DFT results

At the anisotropic Eliashberg theory in r²SCAN level, Sc3SiSe2 in Immm (spin-orbit: if heavy) shows an anisotropic Eliashberg Tc with the r2SCAN functional (incl. SOC correction, if any) of 0.0 K.